| Crystal | Symmetry | System | Functional | Result |
|---|---|---|---|---|
| CaCdPt2Sr | #62 | - | DFT-r2SCAN | net moment 0.00 μB/atom |
| P8Si7 | #12 | - | HSEsol | calculated least direct gap 0.60 eV; density 2.29 g/cm³; energy above competing phases 51 meV/atom |
| NO2SrW | #51 | (010) facet | DFT-r2SCAN | surface energy 1.56 J/m2 |
| Cu3GeTa3O11 | R-3c | temperature: 300 | Boltzmann equation in the hybrid HSE06 | mean lattice thermal conductivity at 300 K by the Boltzmann equation in HSE06 2.47 W/(m K); lattice thermal conductivity in its worst direction at 300 K by the Boltzmann equation in HSE06 2.28 W/(m K); ratio of the best direction's lattice thermal conductivity to the worst's at 300 K by the Boltzmann equation in HSE06 1.25; mean width of the phonons, as a share of their frequency, in HSE06 at 300 K 3.4 %; share of the lattice thermal conductivity that is tunnelling between modes in HSE06 at 300 K 25 % |
| CaCu2GeTe4 | #121 | - | DFT-HSE06 | calculated band gap 1.42 eV |
| PdHfO4 | Imma | - | DFT-r2SCAN | volume 11.4 Å³/atom |
| Th(CN2)2 | Fddd | temperature: 300 | DFT-HSE06 | lattice thermal conductivity in its best direction at 300 K by the Boltzmann equation in HSE06 8.64 W/(m K); mean lattice thermal conductivity with one isotope of each element at 300 K by the Boltzmann equation in HSE06 7.82 W/(m K); share of the heat-carrying phonons' scattering that is by four-phonon collisions at 300 K by the Boltzmann equation in HSE06 12.5 %; free path beyond which half of the heat is carried at 300 K by the Boltzmann equation in HSE06 37.4 nm; lattice thermal conductivity along a at 300 K by the Boltzmann equation in HSE06 6.38 W/(m K); lattice thermal conductivity along b at 300 K by the Boltzmann equation in HSE06 8.64 W/(m K) |
| BaGa2Rh3 | #191 | - | DFT-r2SCAN | energy of formation -0.67 eV/atom |